Calculated properties

At the vdW-DF-C09 level, neutral interstitial N in orthorhombic CaAu₂Zn₅ (Immm, no. 71) (24-atom cell) shows an electronic density of states near the Fermi level (within about 0.4 eV) of 0.341 states/eV per atom.
According to r2SCAN+SOC, tetragonal LaAuZn₂Ge (I4mm, no. 107) has a cell volume per atom of 20.1 Å3/atom.
According to HSE06, a cubic Nb₄SbSe₈(001) slab (F4̄3m, no. 216) (5.3 Å film) has an electronic density of states near the Fermi level (within about 0.2 eV) of 0.377 states/eV per atom.
At the LDA level, cubic Mn₃CrPt₁₂ (Im3̄m, no. 229) shows a total magnetic moment per atom of 0.91 μB per atom.